Calculations on the Zr5C2N3 (110) surface (I4/mmm, #139) (6.9-Å-thick slab) with r2SCAN yield a mean nearest-neighbour (NN) spacing of 2.245 Å, a vertical distance between the film's topmost and bottommost nuclei of 4.761 Å and a separation of the closest pair of atoms of 2.160 Å.

With r²SCAN+rVV10, we obtain for Ti12CuNi3 intermetallic (I4/mmm, #139) a density of states N(E) averaged over approximately E_F ± 0.4 eV of 1.116 states/eV per atom and an enthalpy of mixing ΔH_mix from the P4/mmm end members Ti3Cu and Ti3Ni of 8.449 meV atom⁻¹.

Calculations on a neutral Ta vacancy in TiTaB3 (Cmcm) (50-atom cell, from the pure elements) with MACE-MPA-0 (machine-learned potential) yield a defect formation energy of 4.10 eV.

With HLE17, we obtain for YHSe2 (P2_1/m, #11) a computed smallest valence-to-conduction band gap at the same k-point of 2.638 eV.

With r2SCAN, we obtain for a (010)-oriented surface of BaSr5O6 (barium strontium oxide) (C2/m, #12) (16.5-Å-thick slab) a VBM depth below vacuum of 3.17 eV.

Calculations on carbon substituting for nitrogen in Ba8AuN2 (barium gold nitride) (P-1, #2) (on 1 of 6 sublattice sites) with PBEsol yield a substitution energy of 3.29 eV.

Calculations on the (100) surface of MgCdZn3Te5 (Imm2) (8.8 Å film) with PET-MAD-S 1.6 (machine-learned potential) yield a surface energy γ of 0.34 J m⁻².

With r²SCAN+rVV10, we obtain for CuGaOS (P2_1/c, #14) (remark: doubtful) a hole conductivity effective mass (directional harmonic mean) of 1.796 mₑ.